r²SCAN+D3(BJ) gives Ti2HfSnS8 (P-1) a ΔH_mix relative to TiSnS4 (C2/m) and TiHfS4 (C2/m) of 15.74 meV per atom.